gaseous FeOCl (name: chlorooxoiron) was studied in ωB97M-V//ωB97X-D3(BJ) (remark: the quartet is spin-contaminated, so the true gap may differ much; a ground state's spin is unsure), where its ΔE_el(sextet → quartet) equals 0.14 eV.
Within r²SCAN-D4//ωB97X-D3(BJ), gaseous MoMe2⁻ (sextet, anion of: dimethylmolybdenum) (remark: a ground state's spin is unsure) is found to have a ΔE_el(sextet → quartet) of 0.02 eV.
Within B2GP-PLYP-D3(BJ)//ωB97X-D3(BJ), gaseous FeF2(CO)⁺ (sextet, cation of: carbonyldifluoroiron) is found to have a ΔE_el(sextet → quartet) of 0.51 eV.
Within PBE0-D3(BJ)//ωB97X-D3(BJ), gaseous FeF (name: iron monofluoride) (remark: the quartet is spin-contaminated, so the true gap may differ much; a ground state's spin is unsure) is found to have a ΔE_el(sextet → quartet) of 0.34 eV.
gaseous Mo(C2H4)(CO)⁺ (sextet, cation of: carbonyl(ethylene)molybdenum) was studied in r²SCAN-D4//ωB97X-D3(BJ) (remark: a ground state's spin is unsure), where its ΔE_el(sextet → quartet) equals -0.10 eV.
Within r²SCAN-D4//ωB97X-D3(BJ), gaseous FeBr2(CO)2⁺ (sextet, cation of: dibromodicarbonyliron) (remark: a ground state's spin is unsure) is found to have a ΔE_el(sextet → quartet) of -0.11 eV.
gaseous RuI2⁺ (sextet, cation of: ruthenium diiodide) was studied in B2GP-PLYP-D3(BJ)//ωB97X-D3(BJ) (remark: a ground state's spin is unsure), where its ΔE_el(sextet → quartet) equals 0.08 eV.
Within PBE0-D3(BJ)//ωB97X-D3(BJ), gaseous NbCl⁻ (sextet, anion of: niobium monochloride) (remark: a ground state's spin is unsure) is found to have a ΔE_el(sextet → quartet) of 0.29 eV.
gaseous W(CO)(PH3)⁺ (sextet, cation of: carbonyl(phosphine)tungsten) was studied in B2GP-PLYP-D3(BJ)//ωB97X-D3(BJ), where its ΔE_el(sextet → quartet) equals 0.07 eV.
Within B2GP-PLYP-D3(BJ)//ωB97X-D3(BJ), gaseous CoS2 (name: cobalt disulfide) (remark: the quartet is spin-contaminated, so the true gap may differ much; a ground state's spin is unsure) is found to have a ΔE_el(sextet → quartet) of 0.06 eV.
Within B2GP-PLYP-D3(BJ)//ωB97X-D3(BJ), gaseous Mo(PMe3)⁻ (sextet, anion of: (trimethylphosphine)molybdenum) (remark: the quartet is spin-contaminated, so the true gap may differ much; spin-contaminated; an electronic state is unsure) is found to have a ΔE_el(sextet → quartet) of 0.13 eV.
gaseous FeI2⁺ (sextet, cation of: iron diiodide) was studied in r²SCAN-D4//ωB97X-D3(BJ) (remark: the quartet is spin-contaminated, so the true gap may differ much; a ground state's spin is unsure), where its ΔE_el(sextet → quartet) equals 0.75 eV.
gaseous Fe(OH) (name: hydroxoiron) was studied in PBE0-D3(BJ)//ωB97X-D3(BJ) (remark: the quartet is spin-contaminated, so the true gap may differ much; a ground state's spin is unsure), where its ΔE_el(sextet → quartet) equals 0.25 eV.
gaseous FeCl2(CO)3⁺ (sextet, cation of: tricarbonyldichloroiron) was studied in PBE0-D3(BJ)//ωB97X-D3(BJ) (remark: a ground state's spin is unsure), where its ΔE_el(sextet → quartet) equals -0.05 eV.
gaseous FeCp (name: (cyclopentadienyl)iron) was studied in ωB97M-V//ωB97X-D3(BJ) (remark: a ground state's spin is unsure), where its ΔE_el(sextet → quartet) equals 0.06 eV.